Q: What does r²SCAN+D3(BJ) give for β-NbNO ((010) biaxial strain, ε = +1.5%) (remark: without LO-TO splitting)?
A: The maximum zone-center phonon frequency (no LO-TO splitting) is 810 cm^-1.

Task: estimate the r2SCAN meta-GGA result for Ba2Ag5SbSe5S in Cm.
Answer: me* 0.52 m₀

Q: What does HSE12s give for TiCoSi in P4/nmm?
A: The near-Fermi-level density of states (DOS, window half-width ≈ 0.4 eV) is 0.466 states/eV per atom and the highest zone-center phonon frequency of the computed cell is 445.0 cm^-1.

Q: What does r2SCAN meta-GGA give for MoP2 in Cmc21 (+2% biaxial strain in the (100) plane)?
A: The near-Fermi-level density of states (DOS, window half-width ≈ 0.2 eV) is 0.151 states/eV per atom, the ΔE vs. the undeformed cell is 14.35 meV atom⁻¹ and the half-trace of the in-plane stress tensor (compression negative) is 7.538 GPa.

Task: estimate the PET-OMAD-S (machine-learned potential) result for 2H-AgAlO₂ ((0001) biaxial strain, ε = +2%).
Answer: ΔE vs. the undeformed cell 9.336 meV atom⁻¹ and half-trace of the in-plane stress tensor (compression negative) 6.528 GPa

Q: What does HSE03 give for CrB-type TaB ([100], [010] shear strain component = +4.5%)?
A: The calculated energy gap is 0.00 eV.
Experimentally, unstrained TaB (Cmcm) has a band gap of 0 eV (a metal, no gap).

Task: estimate the r2SCAN meta-GGA result for O3-NaCoO₂ ((0001) biaxial strain, ε = -2%).
Answer: ΔE vs. the undeformed cell 10.11 meV atom⁻¹ and half-trace of the in-plane stress tensor (compression negative) -8.791 GPa

Q: What does GGA-PBEsol give for Sn₃Ge₄C in P3m1 (uniaxial strain ε = +2% along [0001])?
A: The ΔE vs. the undeformed cell is 4.082 meV atom⁻¹ and the uniaxial stress (+ tensile, − compressive) is 2.586 GPa.

Q: What does HSE12s+SOC give for PdPbF₆ in R-3 ((0001) biaxial strain, ε = -2%) (remark: doubtful: it relaxed to a cell whose proportions differ from the given one's by over 8%)?
A: The volume is 18.6 A^3/atom.

Task: estimate the HSE12 result for AlBN₂ in Cm ((010) biaxial strain, ε = +1%).
Answer: calculated smallest valence-to-conduction band gap at the same k-point 4.354 eV

Task: estimate the HSE06 hybrid DFT result for chalcopyrite CdGeAs₂ (uniaxial strain ε = +1.5% along [110]).
Answer: volume 25.5 A^3/atom

Q: What does MS2 give for SnGe4C in I-4m2?
A: The calculated energy gap is 0.00 eV.